the reaction Co(EtCp)2* + H* → Co(EtCp)* + EtCpH* on Co(0001), EtCpH: 1-ethylcyclopentadiene; RPBE//rev-vdW-DF2 (remark: this method puts whole depositions too far uphill); energy change of the surface reaction, each species adsorbed on its own: -0.29 eV
CH3OH(a) → CH3(a) + OH(a) on oxygen-precovered molybdenum (110) at 8.0 O nm⁻², 1.12 nm² cell; rev-vdW-DF2 (remark: not checked against measurements); energy change of the surface reaction, each species adsorbed on its own: -1.27 eV
the reaction SiH2Cl2* → SiH2Cl* + Cl* on Si-terminated IrSi(011) (axes b < a < c) precovered with 5.1 F per nm², 1.57 nm² cell; rev-vdW-DF2 (remark: not checked against measurements; it may split as it lands); energy change of the surface reaction, each species adsorbed on its own: -0.38 eV
Mo(NH)I2* rearrangement to Mo(HI)NI* over Mo/N-terminated β-Mo2N(001); optB88-vdW//rev-vdW-DF2 (remark: this method puts whole depositions too far uphill; the program warned about an electronic state); energy change of the surface reaction, each species adsorbed on its own: 2.43 eV
reaction Al(N(CH3)2)(iPr-amd)* → Al(N(CH3)2)* + iPr-amd* on Al-terminated Ni2Al3(10-11), iPr-amd: N,N'-diisopropylacetamidinate; rev-vdW-DF2 (remark: this method puts whole depositions too far uphill); energy change of the surface reaction, each species adsorbed on its own: -0.20 eV
elementary step CH3C(C)OH* + * → CH2C(C)OH* + H* on Ir(100); rev-vdW-DF2 (remark: not checked against measurements); energy change of the surface reaction, each species adsorbed on its own: 0.04 eV
the reaction SiH2OCH3* → CH3O* + SiH2* on Si-terminated HfSi(210) (axes b < c < a); rev-vdW-DF2 (remark: not checked against measurements); energy change of the surface reaction, each species adsorbed on its own: -0.07 eV
bare wurtzite ZnO(10-10), reaction Sn(NMe2)4 → Sn(NMe2)3* + NMe2* (dissociative adsorption), 1.34 nm² cell; r2SCAN+rVV10 (remark: not checked against measurements; charge probably enters the slab's conduction band, so it's sensitive to the k-mesh and method); reaction energy ΔE, separated reactants → product: -3.13 eV
dissociation of cyclic CH(SiCl2)CHCHCHCH* into (Cp)* + SiCl2* on Si-terminated Mo5Si3(110); r2SCAN+rVV10//rev-vdW-DF2 (remark: not checked against measurements); energy change of the surface reaction, each species adsorbed on its own: 0.37 eV
elementary step HCOOH* → CHOH* + O* on PF3-covered Rh(111) with 3.0 preadsorbed PF3 per nm², 1.01 nm² cell; optB88-vdW//rev-vdW-DF2 (remark: not checked against measurements; an adsorbed state may be short-lived); energy change of the surface reaction, each species adsorbed on its own: 0.31 eV
the reaction Zr(C2H5)CpCl2* → ZrCpCl2* + C2H5* on Al-terminated D023-ZrAl3(110); r2SCAN+rVV10//rev-vdW-DF2 (remark: this method puts whole depositions too far uphill; a bond is so stretched that an adsorbate may be little more than its pieces); energy change of the surface reaction, each species adsorbed on its own: -0.48 eV
the reaction Al(CH3)Cl2* → AlCl2* + CH3* on Al/Ru-terminated RuAl(110); optB88-vdW//rev-vdW-DF2 (remark: this method puts whole depositions too far uphill); energy change of the surface reaction, each species adsorbed on its own: 0.17 eV
the reaction SiH3CH3* → CH3* + SiH3* on Si-terminated NbSi2(10-12) precovered with 5.2 I per nm², 1.53 nm² cell; RPBE//rev-vdW-DF2 (remark: not checked against measurements; the surface itself rearranges; an adsorbed state may be short-lived; the layer rearranges into a higher form than its reference, and a lower one may exist); energy change of the surface reaction, each species adsorbed on its own: -0.41 eV
CNH2(a) → NH2(a) + C(a), NiAl(100), Al termination; rev-vdW-DF2 (remark: not checked against measurements); energy change of the surface reaction, each species adsorbed on its own: -2.08 eV
elementary step (CH3)2NNH2* + * → CH3N(CH3)NH* + H* on Pt(111); rev-vdW-DF2 (remark: not checked against measurements); energy change of the surface reaction, each species adsorbed on its own: -0.01 eV
otherwise bare Ge(001)-(2×1) strained −1.5% in plane, reaction BH2* → BH* + H* (decomposition of an adsorbed fragment; the group's H moves to a surface Ge atom that is three or more bonds from its site, and its B atom bonds to a surface Ge atom that is two bonds from its site) at the two atoms of one dimer (Ge-BH2 and Ge-H), 2.48 nm² cell; HSE06-D3(BJ)//r2SCAN+rVV10 (remark: not checked against measurements; the surface rearranged as it relaxed); energy of reaction to the product, lowest-energy site found: 0.08 eV